Simulation summary

Crystal	Space group	System	Functional	Remark	Result
gas-phase dissociation GeMe(NH2)2 → GeMe(NH2) + NH2	-	-	ωB97M-V//ωB97X-D3(BJ)	not checked against measurements	bond dissociation energy at 0 K 1.83 eV
reaction Al(C2H5)2(Cp)* → Al(C2H5)(Cp)* + C2H5* on Al/Co-terminated CoAl(110)	-	-	RPBE//rev-vdW-DF2	the program warned about an electronic state	reaction barrier measured from the adsorbed reactant 0.02 eV; apparent activation barrier, referenced to the gas-phase reactant -0.86 eV
zincblende indium monoarsenide	No. 216	oxygen at the arsenic position (OAs)	r2SCAN+rVV10 with HSE06 band edges + a hydrogenic model with r2SCAN's band mass	spin-orbit coupling matters here, and is left out; this method missed its lab check	E(+/0) - E_VBM 0.42 eV; E_CBM - E(+/0) 0.00 eV
*SiCl2CH3 → *SiClCH3 + *Cl on the Ni/Si-terminated NiSi(111) facet	-	-	optB88-vdW//rev-vdW-DF2	not checked against measurements	reaction energy at infinite separation of the adsorbed species -0.47 eV
freestanding (111)-oriented nonpolar Pbcn Hf₀.₅Zr₀.₅O₂ thin film with a thickness of 5 cation layers	-	indices based on a 4.9 × 5.7 × 5.2 Å unit cell, layered Hf/Zr ordering, 2 adsorbed H₂O per face, 48 Å² surface cell	r2SCAN+rVV10	the same calculation in HSE06 missed its lab check; sensitive to the arrangement of H; the k-mesh can miss a band edge	ionisation potential from the bulk valence band maximum at the higher-vacuum-level face 7.81 eV; IP (bulk VBM, lower-vacuum-level side) 7.64 eV
SiO2 on Si(001) under 1.5% biaxial tension	-	Si atom (bonded to 3 O at 1.62 to 1.64 Å and 1 Si at 2.42 Å; 1.2 Å from the defect's centre; 3.2 Å into the amorphous SiO2 from the interface) at an O vacancy (charge 0; 2.6 Å into the amorphous SiO2 from the interface) in a stack	PBEsol ΔSCF on HSE06 geometries	atoms' shifts narrowly missed their lab check; one small model of the interface; the frozen core made Si's shifts 12% too large in test molecules	Si 2p core-level shift (CLS) referenced to the same atom in the defect-free cell -0.71 eV; initial-state component of the Si 2p CLS vs. the same atom in the defect-free cell -0.14 eV; final-state component of the Si 2p CLS vs. the same atom in the defect-free cell -0.57 eV
a-In-Zn-O (cation ratio In:Zn = 1:1)	-	O atom (bonded to 2 In and 2 Zn; to 2 In and 3 Zn without the defect; 3.38 Å from the defect) at an O vacancy (charge +2; the missing O was bonded to 1 In and 3 Zn; nearest metals Zn at 2.0 Å, Zn at 2.2 Å, Zn at 2.5 Å, In at 2.6 Å and Zn at 3.4 Å)	LAK on r2SCAN geometries	such values missed their lab check; a learned potential made the glass	¹⁷O quadrupole coupling C_Q (eQV_zz/h) -1.82 MHz
dimerized Si(100)-(2×1), θ(H) = 1 ML, one H on every dimer atom	-	reaction Si-H* + Si(nPr)Cl3 → Si-Si(nPr)Cl2* + HCl (ligand exchange on a hydrogen-ended surface), slab model with a 1.18 nm² lateral cell	r2SCAN+rVV10	-	ZPE(TS) − ZPE(adsorbed state) -0.07 eV; zero-point correction to E_TS, with the separated reactants as the zero of energy -0.05 eV; zero-point vibrational contribution to ΔE_ads in the pre-reaction state 0.02 eV; ΔE_ZPE of the overall reaction, from separated reactants to separated products -0.04 eV
sub-stoichiometric tetragonal ZrO₂ (P42/nmc) with 3.12% uncompensated vacancies on O sites	-	in its most stable orientation for a coherent match to the (111) plane of the polar polymorph under -2% biaxial strain, Zr₃₂O₆₂ supercell	r2SCAN+rVV10	-	mass density 6.084 g cm⁻³; effective polar phonon frequency 252 cm⁻¹
HCO_ads on copper (111)	-	-	rev-vdW-DF2	this method missed its lab check	reaction energy to form it from the gases CH₄, H₂O and H₂ 2.50 eV
ZnO in its bulk form	P63mc	etch reaction ZnO(s) + 2 CH3SH(g) → Zn(SCH3)2(g) + H2O(g)	HSE06-D3(BJ)//r2SCAN+rVV10	only r2SCAN+rVV10 has a lab check's verdict	ΔE_rxn per atom removed (overall reaction) 0.90 eV
surface reaction Ni(CH₂CHCH₂)_ads → Ni(CH₂CHCH)_ads + H_ads on NiAl(110), Al/Ni termination	-	-	optB88-vdW//rev-vdW-DF2	the same calculation in rev-vdW-DF2 missed its lab check	reaction barrier measured from the adsorbed reactant 1.39 eV
Si_Al in an amorphous-Al₂O₃ stack between Mo(110) electrodes carrying 6.2×10¹⁴ additional O per cm²	-	2.9 Å from the electrode's outermost atomic layer at interface 1, bonded to 5 O, 8.9×10¹³ cm⁻²	LAK	one site in one model; includes another atom's leaving its site	Bader charge transfer from defect to electrode, in electrons gained by the electrode 0.39; charge state of the Si atom by Bader charge partitioning 3.36 e
interstitial H near the Al₂O₃/Si(001) interface	-	1.5 Å into the amorphous Al2O3 from interface 2, the lower (001) face of Si against Al2O3, bonded to 1 O at charge +1, bonded to 1 Si at charge -1	DFT (r2SCAN)	one site in one model; its depth differs with its charge; the same calculation in HSE06 missed its lab check	E_t − E_v (+1/-1), Si 0.63 eV
gas-phase reaction Hf(NEt2)4 + HF → HfF(NEt2)3 + HNEt2	-	-	PBE0-D3(BJ)	not checked against measurements	ΔH_rxn at 298 K -123.7 kJ/mol; ΔS(298 K, 1 bar) for the reaction 29 J/(mol K)
amorphous indium gallium oxide (In:Ga = 1:2 in atomic ratio) with interstitial fluorine	-	site where it relaxes to a fluoride ion in charge state -1, F coordinated to two Ga atoms at 1.87 and 2.00 Å, E_F at the CBM, relative to ½F₂	HISS	a learned potential made the glass; not checked against measurements; one site in one model	formation energy in charge state -1 -3.08 eV
H₂O on GaN(101̄0) where each outermost Ga holds one OH and each outermost N holds one H	-	molecular adsorption, coverage 1.01 nm⁻²	r2SCAN+rVV10	-	deformation energy of the surface 0.14 eV; adsorbate distortion energy 0.03 eV; interaction energy of the strained adsorbate and surface in the distortion/interaction analysis -0.85 eV; nonlocal correlation contribution to the adsorption energy (dispersion) -0.11 eV; ΔE_ZPE on adsorption 0.09 eV; highest harmonic wavenumber of the adsorbate 3856 cm⁻¹
CoCp2 adsorbed on α-cristobalite SiO2(101) with 4.9 single silanols per nm²	-	coverage 0.61 per nm², intact	ωB97M-V//r2SCAN+rVV10	the same calculation in r2SCAN+rVV10 missed its lab check	E_slab+ads − E_slab − E_ads,free -0.76 eV
Ti(CH3CH(CH3)O)3(CH3C(CH3)O) adsorbed on N/Ti-terminated TiN(100)	-	-	rev-vdW-DF2	-	net Bader charge of the adsorbate -1.02 e; adsorbate-induced work function change, one adsorbate per 1.34 nm² -0.06 eV; highest harmonic vibrational frequency of the adsorbate 3075 cm⁻¹
amorphous oxide with a metal composition of In:Ga:Zn = 1:1:2	-	O atom (bonded to 2 In and 1 Ga; 3.22 Å from the defect) at an O vacancy holding one H (charge -1; as H on metal; the missing O was bonded to 1 In, 1 Ga and 2 Zn; nearest metals Zn at 1.9 Å, Zn at 1.9 Å, In at 2.5 Å, Ga at 2.9 Å and In at 3.4 Å)	DFT (r2SCAN)	not checked against measurements; a learned potential made the glass; it may ionize in a larger cell; metals trap two of the electrons, and in HSE06 such forms are almost never as stable as charge +1; includes a lasting rearrangement of the glass; without the cell's charged background, about 0.2 eV higher per unit of positive charge; with the core hole its sign may differ	O 1s binding energy shift without final-state effects, relative to the O average in the defect-free film 0.16 eV; initial-state O 1s core-level shift (CLS) from the same atom's binding energy in the pristine structure 0.05 eV
2H-phase WS₂ (P63/mmc) with 12.5% substitution of Ta for W (dopant density 2.3×10²¹ cm⁻³)	-	periodically doped bulk layered solid, neutral dopants, cell held at the pristine r2SCAN+rVV10 size and shape, no spin-orbit interaction	r2SCAN on r2SCAN+rVV10 geometries	the same calculation in HSE06 missed its lab check	theoretical energy gap change due to doping, between the band edges of host character -0.129 eV
Ru(0001)-(2×2) with 0.25 ML of O in hcp sites	-	surface O atom (bonded to 3 Ru, and to Ti of the adsorbate; 0.1 Å above the adsorbate-free surface's top heavy atom) beside intact adsorbed Ti(NMe2)4, adsorption density 0.99 nm⁻²	r2SCAN ΔSCF on r2SCAN+rVV10 geometries	its lab check passed, but had no case like this	E_B(O 1s) (E_F = 0, calibrated to one experimental line) 530.86 eV
an isolated pair of neutral Xe and Ta atoms	-	lowest electronic state found, relative to the separate atoms	scalar-relativistic CCSD(T)	not checked against measurements	interatomic potential at 0.6 Å 2289.9 eV; interatomic potential at 0.7 Å 1313.8 eV; interatomic potential at 0.8 Å 781.8 eV; interatomic potential at 0.9 Å 488.2 eV; interatomic potential at 1 Å 316.4 eV; interatomic potential at 1.1 Å 209.3 eV
dissociation of adsorbed CH₃CHCH into adsorbed CH₂CHCH and an adsorbed H atom on Ni-terminated δ-Ni₂Si(100) (axes b < a < c)	-	-	r2SCAN+rVV10//rev-vdW-DF2	the same calculation in rev-vdW-DF2 missed its lab check	reaction barrier measured from the adsorbed reactant 0.76 eV